DFT results

| formula | system | method | remark | result |
|---|---|---|---|---|
| HfBr₃* dissociation to HfBr₂* + Br* over Si-terminated HfSi(210) (lattice constants b < c < a) | - | rev-vdW-DF2 | this method missed its lab check; the saddle has no imaginary mode on a rigid slab | transition-state energy relative to the adsorbed reactant 0.60 eV |
| the reaction CH3CH2OH* → CH3CH2O* + H* on Mo(110) precovered with 2.3 (Cp) per nm² | 1.75 nm² cell | optB88-vdW//rev-vdW-DF2 | the same calculation in rev-vdW-DF2 missed its lab check on clean surfaces' barriers | transition-state energy relative to the adsorbed reactant 0.35 eV; reverse reaction barrier with respect to separately adsorbed products 1.93 eV |
| surface reaction SiH₂Cl₂* → SiH₂Cl* + Cl* on CoSi (100), Co/Si-terminated, carrying 1.9 Cp per nm² beforehand | 1.56 nm² cell | rev-vdW-DF2 | this method missed its lab check on clean surfaces' barriers; the barrier may be too high, as the path starts above the reactants' lowest state | transition-state energy relative to the adsorbed reactant 0.50 eV; reverse reaction barrier with respect to separately adsorbed products 0.57 eV; apparent activation energy relative to the gas-phase reactant -1.38 eV |
| the reaction Al(N(CH3)2)Cl2* → AlCl2* + N(CH3)2* on Al/Cu-terminated η2-CuAl(001) (axes b < c < a) | - | RPBE//rev-vdW-DF2 | - | transition-state energy relative to the adsorbed reactant 1.22 eV; apparent activation energy relative to the gas-phase reactant -0.28 eV |
| reaction Ru(cymene)(chd)* → Ru(cymene)* + chd* on Ru(10-15) precovered with 5.9 CO per nm² | 1.69 nm² cell, chd: 1,3-cyclohexadiene, cymene: p-cymene | RPBE//rev-vdW-DF2 | an adsorbate's ring lies on the surface, and has nearly left its metal; the reactant is unbound in this method, so this means little | transition-state energy relative to the adsorbed reactant 0.36 eV |
| NH₃* dissociation to NH₂* and H* on the Al/Co-terminated CoAl(110) surface at a preadsorbed I coverage of 3.3 nm⁻² | 0.91 nm² cell | rev-vdW-DF2 | this method missed its lab check on clean surfaces' barriers | transition-state energy relative to the adsorbed reactant 0.89 eV; reverse reaction barrier with respect to separately adsorbed products 1.41 eV; ΔETS relative to the clean surface (gas-phase reference for both) -0.14 eV |
| the reaction Rh(C2H4)2(Cp)* → Rh(C2H4)(Cp)* + C2H4* on Rh(111) precovered with 7.6 CO per nm² | 1.57 nm² cell | r²SCAN+rVV10//rev-vdW-DF2 | the same calculation in rev-vdW-DF2 missed its lab check on clean surfaces' barriers; the slab's lower magnetic state isn't used | transition-state energy relative to the adsorbed reactant 2.28 eV; ΔETS relative to the clean surface (gas-phase reference for both) -0.15 eV |
| the reaction Ni(CH2CHCH2)(Cp)* → Ni(CH2CHCH2)* + (Cp)* on Ni/Si-terminated NiSi(111) precovered with 2.6 N(CH3)2 per nm² | 1.16 nm² cell | r²SCAN+rVV10//rev-vdW-DF2 | the same calculation in rev-vdW-DF2 missed its lab check on clean surfaces' barriers; the layer rearranges into a higher form than its reference, and a lower one may exist; the barrier may be too high, as the path starts above the reactants' lowest state | transition-state energy relative to the adsorbed reactant 0.89 eV |
| transfer of one H atom from adsorbed cyclo[CH₂CH₂CHCHCH] to the Al-terminated (10-11) face of Ni₂Al₃ to leave adsorbed CpH | - | optB88-vdW//rev-vdW-DF2 | the same calculation in rev-vdW-DF2 missed its lab check | transition-state energy relative to the adsorbed reactant 1.11 eV |
| formation of N(CH₃)₂* and SiH₃* from SiH₃N(CH₃)₂* on the Si-terminated (10-12) face of TaSi₂ precoated with silicon at 11.8 at./nm² | 1.53 nm² cell | rev-vdW-DF2 | this method missed its lab check on clean surfaces' barriers | transition-state energy relative to the adsorbed reactant 0.52 eV; reverse reaction barrier with respect to separately adsorbed products 1.14 eV; apparent activation energy relative to the gas-phase reactant -0.55 eV |
| elementary step CH₃C(CH)NH₂* → CH₃C(C)NH₂* + H* at the Co/Si-terminated (110) surface of CoSi₂ | - | r²SCAN+rVV10//rev-vdW-DF2 | the same calculation in rev-vdW-DF2 missed its lab check | transition-state energy relative to the adsorbed reactant 1.56 eV |
| the reaction TaCp2(NH)* → TaCp2N* + H* on N-terminated ε-TaN(10-11) | - | r²SCAN+rVV10//rev-vdW-DF2 | the same calculation in rev-vdW-DF2 missed its lab check | transition-state energy relative to the adsorbed reactant 1.53 eV |